DFT results

Q: What does r2SCAN+rVV10 give for Y3C2 (No. 166)?
A: The monolayer thickness excluding van der Waals radii is 5.43 Å, the lattice strain on going from bulk to free-standing monolayer is 0.2 %, the interlayer distance in the bulk crystal is 9.35 Å and the shortest distance between atoms in adjacent layers is 4.42 Å.

Q: What does r2SCAN with HSE06 band edges give for an O vacancy (V_O) in monoclinic aluminium niobate (4i, frac. coords. 0.37 0 0.81, growth conditions minimizing the defect's E_form)?
A: The formation energy (EF = Eg/2) is -0.14 eV.